First-principles data

S/Mo(100) at a coverage of 1.3 atoms/nm², recoil ejection of Mo from the surface, Mo kicked along the outward surface normal with 7.485 eV, bonded by 9 Mo-Mo and 1 Mo-S bonds, 1.42 Å beneath the topmost atom, 0.79 nm² supercell, T = 0 K, single trajectory by r²SCAN molecular dynamics → E_kin,⊥ of the Mo atom at 14.84 fs 6.21 eV, E_kin,⊥ of the Mo atom at 28.18 fs 4.85 eV, E_kin,⊥ of the Mo atom at 46.5 fs 3.51 eV, E_kin,⊥ of the Mo atom at 67.99 fs 2.47 eV, E_kin,⊥ of the Mo atom at 93.04 fs 1.66 eV, E_kin,⊥ of the Mo atom at 122.77 fs 1.07 eV